{"formula": "(211) DyO4Pa surface", "sg": "#88", "xc": "r²SCAN", "remark": "4f levels left out", "ionization potential [eV]": 6.0}
{"formula": "Ca2F6Ni", "sg": "#147", "xc": "r2SCAN+U+rVV10", "remark": "the magnetic order is undecided", "largest atomic moment [μB]": 1.76, "magnetisation [T]": 0.23, "lead of parallel spins over the best other order [meV per magnetic atom]": 0.0}
{"formula": "Al2BMn", "sg": "#63", "xc": "r²SCAN", "volume [Å³/atom]": 12}
{"formula": "Cu8MgCd15In7BS32", "sg": "P1", "xc": "r2SCANh", "theoretical band gap [eV]": 1.4}